Simulation summary

With r²SCAN-D4//ωB97X-D3(BJ), we obtain for the reaction MoF3(g) → MoF2(g) + F(g) (remark: not checked against measurements) a dissociation energy at 0 K of 5.47 eV.
Calculations on Pca21-phase HfO2 doped with 6.25% Al and 3.12% Ti (cation-site basis) and containing 1.56% compensating O vacancies (O-site basis) (fully relaxed Hf29Al2TiO63 supercell, one special quasi-random structure) with LDA yield a tr(ε^S)/3 (static, relative) of 23.7, an εa at fixed strain (static, long axis) of 19.3, an ε22(0), electronic plus ionic, at fixed strain of 25.0 and a static dielectric tensor component ε33 at fixed strain, with 3 along the polar axis c of 26.8.
With r²SCAN+rVV10, we obtain for antimony incorporated on the cadmium sublattice (SbCd) in wurtzite cadmium monosulfide (P6_3mc) an antimony Bader net charge at a total defect charge of +3 of 1.70 e, an antimony Bader net charge at a total defect charge of +2 of 1.40 e and an antimony Bader net charge at a total defect charge of +1 of 1.27 e.
With LDA, we obtain for Ti-doped polar orthorhombic ZrO2 (Pca2₁) with Ti on 6.25% of cation sites ((001) film, εxx = εyy = -3%, single SQS cell (Zr30Ti2O64)) (remark: not checked against measurements) a lattice parameter a of 5.045 Å, a b-axis length of 4.845 Å and a lattice parameter c of 5.126 Å.
Calculations on gaseous La(OH)3 with PBE0-D3(BJ) yield a La-O bond distance, center to ligand of 2.148 Å, a q(La) of the central atom, IAO of 1.33 e and a Bader partial charge on the La centre of 2.22 e.
Calculations on a Zn atom (bonded to 4 O at 1.92 to 2.02 Å) in amorphous In-Ga-Zn oxide (In:Ga:Zn = 2:1:2) (defect-free, quenched sample 1) with LAK on r²SCAN geometries (remark: such values missed their lab check; a learned potential made the glass) yield a ⁶⁷Zn quadrupolar coupling constant C_Q of 22.3 MHz.
Calculations on the gas-phase dissociative electron attachment e⁻ + Ta(NtBu)Br → TaBr + NtBu⁻ with r²SCAN-D4//ωB97X-D3(BJ) (remark: not checked against measurements; includes a large, rough spin-orbit shift; a ground state's spin is unsure) yield a 0 K thermochemical limit for the reaction of 5.87 eV.
With HSE06, we obtain for oxygen vacancy in amorphous In–Zn–O (In:Zn = 1:3) (sample #4, 153 atoms) (remark: a learned potential made the glass; not checked against measurements; the RPA puts such levels lower in energy) a (+2/0) charge transition level below the conduction band minimum, between the most stable site of each charge state of -0.26 eV.
Calculations on the reaction 13 Al(CH3CH(CH2)CH3)3(g) + 3 TiBr4(g) → Ti3Al(s) + 12 Al(CH3CH(CH2)CH3)2Br(g) + 15/2 CH3CH(CH3)CH3(g) + 15/2 CH3C(CH2)CH3(g) with CCSD(T) with measured sublimation enthalpies and rev-vdW-DF2's formation energy of the solid yield a reaction enthalpy at 298 K of -2.72 eV.
With PBEsol with a finer k-mesh on r²SCAN+rVV10 geometries, we obtain for (111)-oriented polar orthorhombic HfO2 (space group Pca2_1) between short-circuited (0001)-oriented ruthenium electrodes (6 cation planes thick, hcp Ru strained to fit the film, abrupt single-domain model, polarization counted from cubic fluorite, polarized from bottom to top, with one O vacancy in the outermost layer at the top interface, one per 45 Å², neutral cell) (remark: not checked against measurements) an energy of vacancy formation (uncorrected, O2 reservoir at 0 K) of 3.82 eV.
Calculations on an O atom (bonded to 2 Ga and 1 Zn; 3.78 Å from the defect) at interstitial H (charge -1; as a hydroxyl; nearest metals Ga at 2.3 Å, In at 2.6 Å, Zn at 3.0 Å, Ga at 3.1 Å and In at 3.1 Å) in underdense amorphous InGaZnO4 of density 4.75 g/cm³ with r²SCAN (remark: not checked against measurements; a learned potential made the glass; metals trap two of the electrons, and in HSE06 such forms are almost never as stable as charge +1; without the cell's charged background, about 0.2 eV higher per unit of positive charge; with the core hole its sign may differ) yield an initial-state O 1s core-level binding energy shift relative to the O average in the defect-free film of 0.58 eV and an initial-state chemical shift of the O 1s XPS binding energy from the same atom's defect-free value of -0.15 eV.
Calculations on the reaction O-H* + Si(nPr)(OMe)3 → O-Si(nPr)(OMe)2* + MeOH (Si(nPr)(OMe)3 = trimethoxy(propyl)silane) on a-MoO3 surface (4.1 OH nm⁻²) representing the native oxide of molybdenum (1.46 nm² supercell) with r²SCAN+rVV10 (remark: this method missed its lab check on barriers; a lower path may exist; one patch of a glass that a learned potential made) yield an activation energy from the adsorbed state of 0.91 eV and a transition-state energy relative to the separated reactants of -0.19 eV.